Calculated properties

| Crystal | Symmetry | System | Functional | Remark | Result |
|---|---|---|---|---|---|
| gaseous n-Si4H10 | - | name: tetrasilane | binary-encounter-Bethe (BEB) theory on G0W0 levels//ωB97X-D3(BJ) | not checked against measurements | total electron-impact ionization cross section at 100 eV 16.6 Å²; total electron-impact ionization cross section at 200 eV 12.1 Å²; total electron-impact ionization cross section at 500 eV 6.58 Å²; total electron-impact ionization cross section at 1000 eV 3.87 Å² |
| beta-Ga2O3 | C2/m, No. 12 | Zn atom occupying a Ga lattice site complexed with a Hf atom occupying a Ga lattice site, in its lowest form at each charge | DFT-HSE06 | the supercell may bias an open shell's anisotropy; not checked against measurements | lowest principal value of the elastic dipole (positive if it expands the crystal) (charge +1, Fermi level at the valence band top) 9.4 eV; middle principal value of the elastic dipole (positive if it expands the crystal) (charge +1, Fermi level at the valence band top) 14.8 eV; highest principal value of the elastic dipole (positive if it expands the crystal) (charge +1, Fermi level at the valence band top) 15.2 eV |
| a-GaZnO (Ga:Zn = 2:1) | - | Ga atom (bonded to 4 O; 2.74 Å from the defect) at interstitial H (charge -1; as a hydroxyl; nearest metals Zn at 2.3 Å, Ga at 2.4 Å, Ga at 2.5 Å, Ga at 2.7 Å and Ga at 2.8 Å) | LAK on r²SCAN geometries | such values missed their lab check; a learned potential made the glass; metals trap two of the electrons; includes a lasting rearrangement of the glass | quadrupole coupling C_Q of ⁷¹Ga 30.3 MHz |
| Si vacancy near the HfO2/Si(001) interface | - | 8.5 Å into the Si from interface 2, the lower (001) face of Si against HfO2, at a site bonded to 4 Si, Fermi level at the VBM of Si, against Si | DFT-r2SCAN | one site in one model; a nearby site is lower; a lower state of another sort isn't counted; not checked against measurements | formation energy (charge +2) 4.23 eV; formation energy (charge +1) 3.86 eV; formation energy (charge -2) 5.21 eV |
| β-Si3N4(0001) slab with 6.0 NH2 and 6.0 NH surface sites per nm² | - | reaction N-H* + Ti(OMe)4 → N-Ti(OMe)3* + MeOH (first ligand exchange), 1.50 nm² cell | RPBE//r²SCAN+rVV10 | not checked against measurements | adsorption energy before reaction (negative if bound) 0.75 eV; reaction energy (from the separated reactants to the separated products) 0.91 eV; reaction energy (from the separated reactants to the adsorbed products, before desorption) 0.94 eV; desorption energy of the gaseous product -0.03 eV |
| SiClCH2CHCH2(ads) on CoSi2(110) with Co/Si termination | - | - | rev-vdW-DF2 | the surface itself rearranges | shortest bond from adsorbate C to surface Si 1.93 Å; shortest bond from adsorbate Si to surface Co 2.22 Å; shortest bond from adsorbate Si to surface Si 2.38 Å; C-C bond length within the adsorbate 1.53 Å; C-Si bond length within the adsorbate 1.92 Å; Si-Cl bond length within the adsorbate 2.09 Å |
| α-cristobalite SiO2(101) slab with single (Q3) silanols at a coverage of 4.9 nm⁻² | - | Cl atom (in C6H18Cl2GeSbSi2; bonded to Ge; accepting an H bond from O; one of 2 alike) of the adsorbed product of the step O-GeCl3* + Sb(SiMe3)3 → O-GeCl2(Sb(SiMe3)2)* + SiMe3Cl (earlier: GeCl4 binds at O-H and loses Cl as HCl), coverage 0.61 per nm² | r²SCAN on r²SCAN+rVV10 geometries | the product may have lower forms; less sure, as electrons probably drifted into a level that the hole pulls down | Bader charge of Cl (with the core hole, counting its charge) 0.10 e; adsorbate's gain of Bader electrons with the core hole (which overstates the charge transfer) 0.11 |
| BiSbTe3 | P2/m, No. 10 | Ca atom occupying a Bi lattice site, an ordered alloy | DD-RSH-CAM | this method missed its lab check | highest stable charge 0.00 e; lowest stable charge -1 e |
| amorphous Ga-Zn oxide (Ga:Zn = 1:1) | - | Zn atom (bonded to 3 O and 1 H; to 3 O without the defect; 1.70 Å from the defect) at an O vacancy with one H 2.8 Å away (charge -1; as H on metal; the missing O was bonded to 2 Ga and 1 Zn; the metals nearest to the vacant site are Ga at 1.5 Å, Zn at 1.9 Å, Ga at 2.1 Å, Zn at 3.3 Å and Ga at 3.4 Å) | LAK on r²SCAN geometries | such values missed their lab check; a learned potential made the glass; metals trap two of the electrons | quadrupole coupling C_Q of ⁶⁷Zn -19.3 MHz |
| GaN in the flat-layer P6_3/mmc-type hexagonal structure (planarity imposed), with Mg on 37.5% and W on 12.5% of cation sites | - | stress-free, one quasi-random Ga24Mg18W6N48 cell | HSE06 on r²SCAN+rVV10 geometries | not checked against measurements; an electronic state is unsure | highest filled level relative to the wurtzite phase's (aligned at the anions) -0.16 eV; lowest empty level relative to the wurtzite phase's (aligned at the anions) -0.31 eV |
| 4H-SiC | - | C self-interstitial complexed with a S atom occupying a C lattice site, on the hexagonal site of C, net spin 1 μB at charge +1 and 0 μB at charge 0, in a metastable form at charge 0 | HISS | such barriers missed their lab check, and real ones can be far lower | Marcus capture barrier (hole capture at charge 0) 0.75 eV |
| the reaction Al(C2H5)3Cl* → Al(C2H5)2Cl* + C2H5* on Al/Ru-terminated RuAl(110) | - | - | rev-vdW-DF2 | this method puts whole depositions too far uphill; a bond is so stretched that an adsorbate may be little more than its pieces | reaction energy (each species adsorbed separately) -1.31 eV |